{"compound": "Hf diffusion along the Σ5(310)[001] STGB in fcc Cu", "method": "RPBE", "remark": "the same calculation in r2SCAN missed its lab check; may depend on the cell's width", "activation enthalpy of diffusion in the [001] direction, including any defect formation enthalpy [eV]": 1.74, "activation enthalpy of diffusion in the [1-30] direction, including any defect formation enthalpy [eV]": 1.94, "minimum activation energy over directions, referenced to bulk diffusion [eV]": 0.29, "activation energy in the easiest direction minus the bulk value, plus the segregation energy [eV]": -0.96}